Simulation summary

We ran r2SCAN+rVV10 on an orthorhombic PtGe (001)/cubic MgO (100) stack and found that its minimum interfacial distance is 2.00 Å and its interfacial dipole is 1.91 eV.
We ran HSE06+SOC on MgSe/InP on InP(110) and found that its valence band discontinuity ΔE_v (positive if higher in MgSe) is -1.38 eV, its calculated band gap E_g of MgSe is 3.53 eV and its calculated band gap E_g of InP is 1.38 eV.